Calculations on AlInGa4As6 (Cm) (+3.6% biaxial strain in the (001) plane, other dimensions held) with PBE0@PBE (remark: doubtful: a single step from semilocal orbitals may not be sound here) yield a calculated electronic band gap of 0.45 eV. With GW (G0W0@PBE), we obtain for cubic CsPbBr3 (Pm-3m) (at 4.5 GPa) a calculated electronic band gap of 1.58 eV. With HSE06@PBE, we obtain for a two-dimensional crystal of HfZrS2Se2 a calculated electronic band gap of 1.58 eV. Calculations on AlBAs2 (P-4m2, no. 115) with DFT-HSE06 yield a calculated electronic band gap of 1.34 eV. Calculations on InGa3As3Sb (Cm) (+3% uniaxial strain along [001]) with DFT (LDA) yield a calculated electronic band gap of 0.00 eV. With DFT-r2SCAN, we obtain for scandium indium nitride (ScInN2) (P3m1, no. 156) (-2% biaxial strain in the (0001) plane) a calculated electronic band gap of 1.80 eV. With DFT (LDA), we obtain for Cs2SnBr3I3 (Fmm2) (+4.5% shear strain between [001] and [010]) (remark: doubtful: the gap is so narrow that the bands may be crossed or inverted) a calculated electronic band gap of 0.12 eV. In experiments on unstrained Cs2SnBr3I3 (cubic, Fm-3m), the band gap is 1.43 eV. With DFT-PBEsol, we obtain for chromium niobium nitride (CrNbN2) (P-6m2, no. 187) (spins ferromagnetic) a calculated electronic band gap of 0.00 eV. Calculations on calcium zinc oxide (Ca4ZnO5) (R-3m, no. 166) with DFT-PBEsol yield a calculated electronic band gap of 3.24 eV. Calculations on AsS (arsenic(II) sulfide) (P6_3mc, no. 186) with r²SCAN+D3(BJ) yield a calculated electronic band gap of 0.00 eV. Experimentally, AsS (realgar, P21/c) has a band gap of 2.5 eV. Calculations on V4CN3 (P3m1, no. 156) (-1.5% uniaxial strain along [11-20]) with DFT-PBE yield a calculated electronic band gap of 0.00 eV. Calculations on SnGe3Si2N8 (Pm) (+4.5% shear strain between [010] and [001]) with DFT-HSE06 yield a calculated electronic band gap of 3.40 eV. With PBEsol+D3(BJ), we obtain for H12CuSnN2O6 (P-1) (-3% biaxial strain in the (100) plane) a calculated electronic band gap of 0.65 eV. Calculations on GeSi3 (P3m1, no. 156) with DFT-HSE06 yield a calculated electronic band gap of 1.02 eV. Calculations on BeLa2Sb2Te (P-6m2, no. 187) (at 3 GPa) with DFT-PBE yield a calculated electronic band gap of 0.38 eV. With GW (G0W0@PBE), we obtain for wurtzite ZnS (P63mc) a calculated electronic band gap of 3.43 eV. Experiment gives it a band gap of 3.91 eV (2H, 2 K, gap at Gamma).